bare amorphous Al2O3 substrate, surface Al atom (bonded to 5 O; 3.0 Å below the adsorbate-free surface's top heavy atom) beside reacted InMe3 (split into C2H6In (on O) and CH3 (on Al)), at a coverage of 0.90/nm² / PBEsol ΔSCF on r²SCAN+rVV10 geometries (remark: its lab check passed, but had no case like this; one small patch, and a learned potential made the glass; other products may be lower) / Al 2p3/2 binding energy shift relative to the substrate peak: 0.01 eV
clean (10-10)-oriented AlN surface, surface Al atom (bonded to 3 N, and to C of the adsorbate; level with the adsorbate-free surface's top heavy atom) beside intact adsorbed CF2, at a coverage of 1.08/nm² / HSE06 ΔSCF on r²SCAN+rVV10 geometries (remark: its lab check passed, but had no case like this; at best metastable, as a reacted form is lower) / Al 2p3/2 binding energy shift relative to the substrate peak: 0.03 eV